Calculated properties

SrTe2 (I4/mcm) by DFT-r2SCAN -> enthalpy of formation -1.34 eV/atom
GaAlTe3 (Cm) by rev-vdW-DF2 -> enthalpy of formation -0.34 eV/atom